Computed values

At the HSE06 level, Ga7As3O18 (space group No. 10) shows a calculated bandgap of 2.16 eV.
According to HSE06, LaTa3W3MoSe14 (space group P-6) has a calculated bandgap of 1.41 eV.